First-principles data

DFT (r2SCAN) predicts that V4AuInC2 in P-6m2 has an electric field gradient Vzz at C of 0.07 ×10²¹ V/m².

DFT (r2SCAN) predicts that TaMn₂Pt in P4/mmm, tetragonal has an electric field gradient Vzz at Pt of 4.62 ×10²¹ V/m² and an asymmetry parameter η of the Pt EFG tensor of 0.00.

r²SCAN+rVV10 gives Rb₂AgHgBr₅ in Cmc2₁, orthorhombic an electric field gradient Vzz at Hg of -5.27 ×10²¹ V/m², an asymmetry parameter η of the Hg EFG tensor of 0.14, a Hg quadrupolar coupling magnitude of 49.3 MHz and a highest Hg NQR frequency of 24.8 MHz.

DFT (r2SCAN) predicts that Mn₂Pd₈Pt in C2/m, monoclinic has an electric field gradient Vzz at Pt of -5.07 ×10²¹ V/m² and an asymmetry parameter η of the Pt EFG tensor of 0.28.

r²SCAN+rVV10 gives Ni3PtTe8 in C2/m an electric field gradient Vzz at Pt of 6.60 ×10²¹ V/m² and an asymmetry parameter η of the Pt EFG tensor of 0.07.

r²SCAN+rVV10 gives La₆Ir₂AsSe₃ in C2/m, monoclinic an electric field gradient Vzz at Ir of 13.2 ×10²¹ V/m², an asymmetry parameter η of the Ir EFG tensor of 0.86, an Ir quadrupolar coupling magnitude of 261 MHz and a highest Ir NQR frequency of 146 MHz.

DFT (r2SCAN) predicts that Cs₄OsO₄ in I4/m, tetragonal has an electric field gradient Vzz at Os of 29.2 ×10²¹ V/m² and an asymmetry parameter η of the Os EFG tensor of 0.00.

r²SCAN+U gives Rb₂MgCrF₆ in I4/mmm, tetragonal an electric field gradient Vzz at Rb of 1.45 ×10²¹ V/m², a Rb quadrupolar coupling magnitude of 4.69 MHz, a highest Rb NQR frequency of 2.34 MHz and an electric field gradient Vzz at Mg of -1.48 ×10²¹ V/m².